DFT results

Compound & Symmetry & Theory & Remark & Effective mass of electrons [mₑ] \\
\hline
trigonal Cd₃HgZn₂Te₆ (cadmium mercury zinc telluride) & P3m1, trigonal & MVS & - & 0.16 \\
triclinic CuC₂NH₂I & P1̄, triclinic & PBEsol+D3 & doubtful & 1.84 \\